PBEsol predicts that LiTaF6 (Fm-3m) has a lowest optical phonon at the zone centre (negative if imaginary) of -30.24 cm⁻¹.
r2SCAN gives InNi3 (#221) a lowest optical phonon at the zone centre (negative if imaginary) of 138.0 cm⁻¹.
PBEsol gives D03 triiron aluminide a lowest optical phonon at the zone centre (negative if imaginary) of 216.2 cm⁻¹.
PBEsol predicts that PtRh2 (#71) has a lowest optical phonon at the zone centre (negative if imaginary) of 130.2 cm⁻¹, an electron-phonon coupling constant λ of 0.406 and an electrons' mean free path at 300 K of 6.552 nm.